FePdSb6 (C2/m); DFT-r2SCAN; 5p orbital population per Sb atom (occupied states) 3.3; E_F-referenced center of mass of the occupied Sb 5p partial DOS -3.20 eV
monoclinic Pr2CaB10O19 (C2, #5); DFT-r2SCAN; conduction-band effective mass 14.00 mₑ
tetragonal AuPt4Nb5 (P4/mmm, #123); DFT-r2SCAN; mean net atomic charge of Nb from Bader analysis 1.10 e; mean net atomic charge of Pt from Bader analysis -1.13 e; mean net atomic charge of Au from Bader analysis -0.96 e
LiCoGeO4 (Imma); r2SCAN+U; mean net atomic charge of Li from Bader analysis 0.90 e; mean net atomic charge of Co from Bader analysis 1.50 e; mean net atomic charge of Ge from Bader analysis 2.49 e; mean net atomic charge of O from Bader analysis -1.22 e
orthorhombic AgRhMg4La2 (Amm2, #38); DFT-r2SCAN; 11 component of the elastic stiffness tensor in Voigt notation 68.3 GPa; 12 component of the elastic stiffness tensor in Voigt notation 46.1 GPa; 13 component of the elastic stiffness tensor in Voigt notation 29.6 GPa; 22 component of the elastic stiffness tensor in Voigt notation 66.2 GPa; 23 component of the elastic stiffness tensor in Voigt notation 31.2 GPa; 33 component of the elastic stiffness tensor in Voigt notation 92.1 GPa
trigonal TaAl3Sr3Si2O14 (P321, #150); r2SCAN shifted to the HSE06 gap; real part of the refractive index at 589 nm with the electric field perpendicular to c 1.73; refractive index n in the crystallographic c direction at λ = 589 nm 1.75
monoclinic Ni4TiHf2As4 (Pm, #6); DFT-r2SCAN; ω_p 0.92 eV; rms band velocity at the Fermi level 1.97 ×10⁵ m/s; electrical resistivity times electron MFP 124 ×10⁻¹⁶ Ω m²; minimum plasma frequency 0.60 eV; largest principal plasma frequency 1.19 eV; electrical resistivity times electron mean free path (ρ·λ) for transport along the best axis 76.1 ×10⁻¹⁶ Ω m²
monoclinic VF4 (C2/m, #12); DFT-HSE06; calculated minimum vertical gap between the valence and conduction bands 4.17 eV
monoclinic Ti5P2 (C2/c, #15); DFT-r2SCAN; spectral width of the indefinite-permittivity range 0.00 eV; mean interband ε″ (800–2500 nm) 41
Eu(NO3)3 (P21/c); r2SCAN+rVV10 shifted to the HSE06 gap; refractive index along the b axis at 589 nm 1.71; refractive index (589 nm, 38° from c) 1.75; refractive index n at 41° from [100] (λ = 589 nm) 1.91
tetragonal Sn4Rh3NiBa2 (P-4m2, #115); DFT-r2SCAN; formation energy per atom -0.55 eV per atom
orthorhombic ZnNiSnO9P2 (Pnma, #62); r2SCAN+U; electron effective mass along [010] 0.39 mₑ; conduction-band effective mass along a 0.50 mₑ; m_e* along c 0.55 mₑ
Pd15Zn4Bi (P4/mmm); DFT-r2SCAN; d_NN(Pd–Zn) 2.70 Å; Pd–Pd nearest-neighbor distance 2.71 Å; d_NN(Pd–Bi) 2.81 Å
monoclinic CaK3F6 (P2_1/c, #14); DFT-r2SCAN; d_NN(Ca–F) 2.22 Å; d_NN(K–F) 2.59 Å
tetragonal Ga3NiCaGe (I4mm, #107); DFT-r2SCAN; interband contribution to ε_2 at 0.5 eV 82; interband contribution to ε_2 at 0.75 eV 56; interband contribution to ε_2 at 1 eV 42; interband contribution to ε_2 at 1.25 eV 37; interband contribution to ε_2 at 1.5 eV 28; interband contribution to ε_2 at 2 eV 31
trigonal GaBiAsO6 (P-31c, #163); DFT-r2SCAN; 11 component of the elastic stiffness tensor in Voigt notation 316 GPa; 12 component of the elastic stiffness tensor in Voigt notation 132 GPa; 13 component of the elastic stiffness tensor in Voigt notation 104 GPa; 33 component of the elastic stiffness tensor in Voigt notation 226 GPa; 44 component of the elastic stiffness tensor in Voigt notation 95.7 GPa; 15 component of the elastic stiffness tensor in Voigt notation 24.7 GPa
ScPdGa (Pnma); DFT-r2SCAN; Bader volume averaged over Sc sites 11.3 Å^3; Bader volume averaged over Pd sites 23.2 Å^3; Bader volume averaged over Ga sites 17.3 Å^3
La4SiO8 (Pnma); r2SCAN shifted to the HSE06 gap; direct-transition absorption onset at α = 1 × 10⁴ cm⁻¹ 5.99 eV; calculated absorption threshold measured from the band-gap energy 0.29 eV; direct-transition absorption onset at α = 10 × 10⁴ cm⁻¹ 6.38 eV; α_direct at λ = 589 nm 0.00 per μm; photovoltaic efficiency limit of a 0.5 μm film from direct optical transitions 0.0 %
hexagonal Al3IrNiCoZr3 (P-6, #174); DFT-r2SCAN; volume scaling exponent of the magnetic moment 3.89; inverse volume compressibility 152 GPa
orthorhombic Al2Ag3La (Cmcm, #63); DFT-r2SCAN; mean net atomic charge of La from Bader analysis 1.55 e; mean net atomic charge of Ag from Bader analysis -1.27 e; mean net atomic charge of Al from Bader analysis 1.13 e
orthorhombic Ir2NdB2 (Fddd, #70); DFT-r2SCAN; formation energy per atom -0.83 eV per atom
monoclinic Ti4Rb2O9 (C2/m, #12); DFT-r2SCAN; d_NN(Ti–O) 1.72 Å; d_NN(Rb–O) 2.81 Å
triclinic C28H20Fe2N4O20Sr (P-1, #2); r2SCAN+rVV10; volume 10.2 Å³ per atom
FrAmSe4 (P4/nbm); r2SCAN+rVV10; total DOS at the Fermi energy calculated with SOC 0.56 per eV per atom
hexagonal Ir3SrGe2 (P6/mmm, #191); DFT-r2SCAN; unscreened Drude plasma energy 5.71 eV; lowest unscreened intraband plasma energy over electric-field directions 3.16 eV; lowest plasmon energy 17.33 eV; negative of the ratio of the real to the imaginary part of the permittivity at 633 nm 0.32; solar absorptance α_s (opaque) 37 %; light transmittance τ_v of a 10 nm layer 30 %
Mg5SeS4 (I4/mmm); DFT-r2SCAN; energy above the ground-state hull 13 meV/atom; cohesive energy (E_coh) 3.91 eV per atom; crystallographic density D_x 3.00 g/cm3
triclinic Tl2U3O14Te2 (P-1, #2); DFT-r2SCAN; V_zz at the Tl nucleus 3.36 ×10²¹ V/m²; EFG asymmetry parameter η at the Tl site 0.87; V_zz at the Te nucleus -49.5 ×10²¹ V/m²; EFG asymmetry parameter η at the Te site 0.24
hexagonal ZnTa3C2 (P6_3/mmc, #194); DFT-r2SCAN; interband contribution to ε_2 at 0.5 eV 28; interband contribution to ε_2 at 0.75 eV 38; interband contribution to ε_2 at 1 eV 33; interband contribution to ε_2 at 1.25 eV 29; interband contribution to ε_2 at 1.5 eV 32; interband contribution to ε_2 at 2 eV 30
monoclinic AuPO4 (C2/c, #15); DFT-r2SCAN; electron density-of-states effective mass 5.6 mₑ; effective conduction band density of states (300 K) 3.4e+20 cm⁻³; energy separation to the next conduction band 0.27 eV; hole effective mass m_p* 2.6 mₑ; hole DOS effective mass 5.8 mₑ; valence band effective density of states N_v at room temperature 3.5e+20 cm⁻³
trigonal Sc3SI4Br3 (P3m1, #156); r2SCAN+rVV10; V_zz at the Sc nucleus -0.61 ×10²¹ V/m²; EFG asymmetry parameter η at the Sc site 0.08; absolute value of eQV_zz/h at the scandium nucleus 3.26 MHz; maximum scandium nuclear quadrupole resonance (NQR) frequency 0.699 MHz; V_zz at the S nucleus -0.50 ×10²¹ V/m²; EFG asymmetry parameter η at the S site 0.00
monoclinic Ni4La5 (C2/m, #12); DFT-r2SCAN; ρλ figure of merit along the worst transport axis 25.8 ×10⁻¹⁶ Ω m²
Hf5Sn2C3 (R-3m); DFT-r2SCAN; C_abs/V of a small sphere in water (400–700 nm) 15 μm²/μm³; C_abs/V of a small sphere in water (700–1350 nm) 6.6 μm²/μm³